LDA+SOC run on CdPPt5 [P4/mmm, No. 123], on the lattice of MgPt5P finished: density of states within about 0.2 eV of the Fermi level = 0.476 states/eV per atom
PET-OMat-S+D3(BJ) (machine-learned potential) run on ordered Mg0.2Cd0.6Hg0.2Te [R3m, No. 160] finished: elastic constant C44 = 9.36 GPa, Poisson's ratio (Hill average) = 0.371, longitudinal speed of sound in a polycrystal = 3.008 km/s, transverse speed of sound in a polycrystal = 1.363 km/s, elastic Debye temperature = 140.6 K
rVV10 run on AuF6NO2 [P2/m, No. 10], at 2 GPa (remark: without LO-TO splitting) finished: highest zone-center phonon frequency = 2313 cm⁻¹
evGW0@PBEsol run on H4S3SeSr2 [Cm, No. 8], -3% uniaxial strain along [001], other dimensions held finished: calculated band gap = 5.3 eV